DFT results

At the vdW-DF-cx level, Cu3 Pd4 Pt1 (space group Pmmm) shows a density of states within about 0.2 eV of the Fermi energy of 0.863 states/eV per atom.
At the r2SCAN+SOC level, V3Sb2 (space group R-3m) shows a density of states within about 0.2 eV of the Fermi energy of 0.795 states/eV per atom.
According to PBEsol, Ga2 Ti5 Zn1 (space group I4/mmm) has a density of states within about 0.2 eV of the Fermi energy of 0.932 states/eV per atom.
At the TASK level, S6 Sn1 Ta1 Ti1 (space group R3) (+0.8% biaxial strain in the (0001) plane) shows a density of states within about 0.2 eV of the Fermi energy of 0.197 states/eV per atom.
According to r2SCAN+rVV10, TiTaRe3 (space group Fmm2) (at 20 GPa) has a density of states within about 0.2 eV of the Fermi energy of 0.537 states/eV per atom.
At the vdW-DF-C09 level, Cs2 F6 Ir1 (space group Fm-3m) (+3% biaxial strain in the (111) plane, other dimensions held) shows a density of states within about 0.2 eV of the Fermi energy of 0.919 states/eV per atom, a spin polarization near EF of -97.85 % and a maximum atom-resolved spin moment of 0.671 μ_B.
At the rev-vdW-DF2 level, S2 Sc4 Se1 (space group R-3m) shows a density of states within about 0.2 eV of the Fermi energy of 0.586 states/eV per atom.
According to PBEsol, Cr3Pt5 (space group P4/mmm) (on the lattice of V3Pt5) has a density of states within about 0.2 eV of the Fermi energy of 1.039 states/eV per atom, a spin polarization near EF of 6.47 % and a maximum atom-resolved spin moment of 0.430 μ_B.
According to r2SCAN, A15 V3Co (-2% uniaxial strain along [001]) has a density of states within about 0.2 eV of the Fermi energy of 0.648 states/eV per atom, a strain energy of 6.193 meV/atom and a uniaxial stress (tension positive) of -8.129 GPa.
At the HSE06 level, Cu1 Li7 (space group Cmmm) (+1.5% shear strain between [010] and [100]) (remark: doubtful: it relaxed to a cell whose proportions differ from the given one's by over 8%) shows a density of states within about 0.2 eV of the Fermi energy of 0.364 states/eV per atom, a strain energy of 0.250 meV/atom and a τ of 0.238 GPa.
At the rev-vdW-DF2 level, Sc1 Sn4 Ta2 (space group I4/mmm) shows a density of states within about 0.2 eV of the Fermi energy of 0.719 states/eV per atom.
According to WC+SOC, Ca1 Mg1 (space group Pm-3m) has a density of states within about 0.2 eV of the Fermi energy of 0.929 states/eV per atom and a mean Fermi velocity ⟨vF⟩ of 5.328 10⁵ m/s.
According to r2SCAN, Sc4PdCu2Ga (space group R-3m) (+1% biaxial strain in the (11-20) plane) has a density of states within about 0.2 eV of the Fermi energy of 0.672 states/eV per atom, a strain energy of 1.743 meV/atom and an average in-plane stress (tensile positive) of 1.660 GPa.
At the HSE06 level, Al3 Ni4 W1 (space group I4/mmm) (+2% uniaxial strain along [001], other dimensions held) shows a density of states within about 0.2 eV of the Fermi energy of 0.361 states/eV per atom.
According to PBEsol, Rh1 V1 (space group Cmmm) (-1% biaxial strain in the (001) plane) has a density of states within about 0.2 eV of the Fermi energy of 0.793 states/eV per atom, a mean Fermi velocity ⟨vF⟩ of 2.721 10⁵ m/s, a strain energy of 3.958 meV/atom and an average in-plane stress (tensile positive) of -4.969 GPa.
According to r2SCAN, Mg4NiSTe4 (space group I-4) has a density of states within about 0.2 eV of the Fermi energy of 0.434 states/eV per atom, a spin polarization near EF of -99.95 % and a maximum atom-resolved spin moment of 1.233 μ_B.
According to r2SCAN, Co3 Ir1 Ru1 (space group R3m) has a density of states within about 0.2 eV of the Fermi energy of 1.024 states/eV per atom, a spin polarization near EF of -36.31 % and a maximum atom-resolved spin moment of 2.071 μ_B.
At the vdW-DF-cx level, Cu1 Pd1 Sr1 Zn1 (space group R3m) shows a density of states within about 0.2 eV of the Fermi energy of 0.408 states/eV per atom and a mean Fermi velocity ⟨vF⟩ of 6.587 10⁵ m/s.
According to r2SCAN, Ag7 Ge1 (space group Fm-3m) (+1% biaxial strain in the (001) plane, other dimensions held) has a density of states within about 0.2 eV of the Fermi energy of 0.267 states/eV per atom, a strain energy of 2.007 meV/atom and an average in-plane stress (tensile positive) of 1.952 GPa.
According to HSE06, Nb1 Se4 Zr1 (space group P2/m) (-1.5% uniaxial strain along [001]) has a density of states within about 0.2 eV of the Fermi energy of 0.295 states/eV per atom.
At the BEEF-vdW level, Ca6 Cd2 N1 (space group Fm-3m) (+0.5% biaxial strain in the (111) plane) shows a density of states within about 0.2 eV of the Fermi energy of 0.810 states/eV per atom, a strain energy of 0.249 meV/atom and an average in-plane stress (tensile positive) of 0.323 GPa.
According to optB88-vdW, Co1 Fe4 Hf1 (space group F-43m) has a density of states within about 0.2 eV of the Fermi energy of 1.269 states/eV per atom, a spin polarization near EF of -53.02 % and a maximum atom-resolved spin moment of 2.033 μ_B.
According to SOGGA, Cd8 Pb1 (space group I4/mmm) (remark: doubtful) has a density of states within about 0.2 eV of the Fermi energy of 0.298 states/eV per atom.
At the MGGAC level, Ag1 Cs2 F6 Rb1 (space group Fm-3m) (on the lattice of Cs2RbCuF6) (remark: doubtful: a missing or small moment may come from starting with too little spin, or none) shows a density of states within about 0.2 eV of the Fermi energy of 0.949 states/eV per atom.